## Mg2CuTeO6 in P1, neutral V(O) (site 6 of 6), 30-atom supercell
r2SCAN results
average outward breathing displacement of the defect's nearest neighbours: 0.079 angstrom
maximum change in position of a host atom: 0.637 angstrom

## La5GeSi2 in Fmmm, neutral Si(Ge), 32-atom supercell
r2SCAN results
average outward breathing displacement of the defect's nearest neighbours: -0.035 angstrom
maximum change in position of a host atom: 0.338 angstrom

## ThOs2 in Fd-3m, neutral Th vacancy, 24-atom cell
r2SCAN results
average outward breathing displacement of the defect's nearest neighbours: -0.078 angstrom
maximum change in position of a host atom: 0.280 angstrom

## In4Ga2As3Sb3 in P1, neutral Ga(Sb) (next to 1 Ga and 3 In), 36-atom supercell
r2SCAN results
average outward breathing displacement of the defect's nearest neighbours: -0.174 angstrom
maximum change in position of a host atom: 0.244 angstrom

## TaWMo5 in I4mm, neutral Mo vacancy (site 4 of 5), 35-atom cell
r2SCAN results
average outward breathing displacement of the defect's nearest neighbours: -0.017 angstrom
maximum change in position of a host atom: 0.029 angstrom

## Sr2Ag4In3Al in P-4m2, neutral Al-on-Ag antisite (site 3 of 3), 30-atom cell
r2SCAN results
average outward breathing displacement of the defect's nearest neighbours: -0.022 angstrom
maximum change in position of a host atom: 0.106 angstrom

## In8Te2Se3S3 in Pm, neutral V(In) (site 4 of 8), 32-atom supercell
r2SCAN+D3(BJ) results
average outward breathing displacement of the defect's nearest neighbours: -0.344 angstrom
maximum change in position of a host atom: 1.733 angstrom

## Hf5IrGa2 in Fmmm, neutral V(Hf) (4-fold site), 32-atom supercell
r2SCAN results
average outward breathing displacement of the defect's nearest neighbours: -0.106 angstrom
maximum change in position of a host atom: 0.129 angstrom

## ZrN in I4/mmm, neutral V(Zr), biaxial ε_∥ = +1.6% on (001), 32 atoms/cell
PBEsol results
average outward breathing displacement of the defect's nearest neighbours: 0.073 angstrom
maximum change in position of a host atom: 0.087 angstrom

## USn3 in P4/mmm, neutral V(U), 32-atom supercell
PBEsol results
average outward breathing displacement of the defect's nearest neighbours: -0.082 angstrom
maximum change in position of a host atom: 0.084 angstrom

## CaIn2SnO6 in R3, neutral V(In) (site 1 of 2), 30-atom supercell
r2SCAN results
remark: doubtful: the cell, or its vacuum, may be too small for this result
average outward breathing displacement of the defect's nearest neighbours: 0.145 angstrom
maximum change in position of a host atom: 0.312 angstrom

## SrRu2P2 in I4/mmm, neutral Ru(P), 25-atom supercell
r2SCAN results
average outward breathing displacement of the defect's nearest neighbours: -0.096 angstrom
maximum change in position of a host atom: 0.279 angstrom